{"compound": "a-InGaZnO4 (cooling rate 3 K/ps)", "system": "O atom (neighbours Ga at 1.86 Å (which has 3 O), Zn at 1.93 Å (4 O), In at 2.15 Å (5 O); 2.1 Å from the defect) at an O vacancy (charge 0; the missing O was bonded to 3 Ga; nearest metals Ga at 1.7 Å, Ga at 1.9 Å, Ga at 2.4 Å, Ga at 2.8 Å and Zn at 3.3 Å)", "method": "r²SCAN with half a core hole", "remark": "such values missed their lab check; a learned potential made the glass", "ΔE_onset (O K-edge XAS, relative to the same atom without the defect) [eV]": -0.57, "centre-of-gravity shift of the O K-edge absorption spectrum with respect to the same atom in the defect-free cell [eV]": -0.21}
{"compound": "IrLu3", "space_group": "Pnma", "system": "r2SCAN cell and atomic positions, with b > a > c", "method": "r²SCAN with spin–orbit coupling + Boltzmann transport with a constant mean free path", "remark": "not checked against measurements", "Δρ⊥/ρ0 (orbital, averaged over three axes, Bλ = 100 T·nm) [%]": 3.9, "Δρ⊥/ρ0 (orbital, averaged over three axes, Bλ = 1000 T·nm) [%]": 100, "orbital Δρ/ρ (B ∥ I, three-axis average, Bℓ = 100 T nm) [%]": 1.5, "orbital Δρ/ρ (B ∥ I, three-axis average, Bℓ = 1000 T nm) [%]": 23}
{"compound": "molybdenum (Mo)", "space_group": "Im-3m", "system": "silver impurity atom on the (110) facet, (5 4 -1) vicinal slab, no reconstruction, steps ∥ [1-11], terraces 11.5 Å across, 1 Ag/8.1 Å of step, Ag-for-Mo substitution in the surface layer at the step foot", "method": "DFT-PBEsol", "remark": "converged only to about 0.04 eV", "work function change relative to the clean surface [eV]": 0.02}
{"compound": "amorphous HfO2 surface with OH at an areal density of 6.7 nm⁻²", "system": "C atom (bonded to H and 2 C; one of 3 alike) of intact adsorbed pyridine, coverage = 0.84/nm2", "method": "r²SCAN on r²SCAN+rVV10 geometries", "remark": "one small patch, and a learned potential made the glass", "Bader charge on C in the ground state [e]": -0.10, "q_Bader(C) with the core hole (hole charge included) [e]": -1.26, "Bader electron gain ΔN of the adsorbate in response to core ionization (overestimates the transferred charge)": 0.14, "range of initial-state C 1s core-level shifts among like atoms (max − min) [eV]": 0.34}
{"compound": "the product complex of the gas-phase ligand exchange TiI4 + Al(CH3)3 → Ti(CH3)I3 + Al(CH3)2I", "system": "singlet", "method": "ωB97X-D3(BJ)", "d(Ti–I) for the bond broken by the reaction [Å]": 2.78, "Mayer bond order (MBO) of the Ti–I bond cleaved during the reaction": 0.71, "d(Al–C) for the bond broken by the reaction [Å]": 5.23, "Mayer bond order (MBO) of the Al–C bond cleaved during the reaction": 0.00, "distance between the Ti and C atoms that become bonded in the reaction [Å]": 2.05, "Ti-C Mayer bond order (bond formed by the reaction)": 1.22}
{"compound": "AlBr3(ads) → AlBr2(ads) + Br(ads) on Al-terminated Al3Ta(110)", "method": "RPBE//rev-vdW-DF2", "reaction barrier measured from the adsorbed reactant [eV]": 0.28, "energy of the activated complex relative to the reactant in the gas phase [eV]": -1.19}
{"compound": "bare W(110)", "system": "reaction Hf(OtBu)4 → C16H35HfO4* + H* (by C-H scission; Hf(OtBu)4 = tetrakis(tert-butoxo)hafnium) at a full inhibitor layer of 3-hexyne (bound by hexyne → C6H9* + ½ H2; 3.4 per nm²), less one molecule per cell,, 1.48 nm² cell, gas at 10 Pa", "method": "transition-state theory on rev-vdW-DF2//r²SCAN+rVV10", "remark": "not checked against measurements; an unconfirmed saddle; with estimated vibrations", "log10 of the reverse rate constant in s⁻¹ at 250 °C": 3.9, "log10 of the reactive sticking coefficient at 250 °C": -12.4}
{"compound": "amorphous In-Ga-Zn-O (In:Ga:Zn = 1:3:2)", "system": "In atom (neighbours O at 2.04, 2.07, 2.09 and 2.14 Å; nearest metal Zn at 3.29 Å; 2.37 Å from the defect) at an O vacancy (charge +1; the missing O was bonded to 2 In, 1 Ga and 1 Zn; nearest metals In at 2.1 Å, Zn at 2.2 Å, In at 2.4 Å, Ga at 3.0 Å and Zn at 3.1 Å)", "method": "LAK on r²SCAN geometries", "remark": "not checked against measurements; a learned potential made the glass; the isotropic part lacks core polarization; this form is never the stable one in HSE06", "isotropic hyperfine constant A_iso of ¹¹⁵In [MHz]": 109, "¹¹⁵In hyperfine coupling tensor principal component (smallest in magnitude) [MHz]": 102, "A_mid(¹¹⁵In) (hyperfine principal value of intermediate magnitude) [MHz]": 104, "principal ¹¹⁵In hyperfine coupling constant of greatest magnitude [MHz]": 121}